DFT results

Q: What does r2SCAN give for ordered GaP$_{0.375}$As$_{0.5}$Sb$_{0.125}$ (Pm)?
A: The volume per atom is 22 Å³ per atom.

Task: estimate the PBEsol result for LaGaAl (Amm2).
Answer: volume per atom 24 Å³ per atom

Q: What does r2SCAN give for GaAlBP$_3$ (Imm2)?
A: The volume per atom is 17 Å³ per atom.

Task: estimate the Stillinger-Weber (force field) result for ZnCdSSe (Cm).
Answer: volume per atom 24 Å³ per atom

Q: What does MS2 give for CaCuZnAl (R3m)?
A: The volume per atom is 20 Å³ per atom.

Q: What does PET-OMAD-S (machine-learned potential) give for ZrSi$_3$Ge$_4$ (R3m)?
A: The volume per atom is 23 Å³ per atom.

Task: estimate the PET-MAD-S 1.6+D3(BJ) (machine-learned potential) result for In$_2$PBi (I$\bar{4}$2d).
Answer: volume per atom 31 Å³ per atom

Q: What does HSE06 give for ordered In$_{2.5}$Ga$_{0.5}$S$_4$ (I$\bar{4}$) (+1% uniaxial strain along [110])?
A: The volume per atom is 24 Å³ per atom.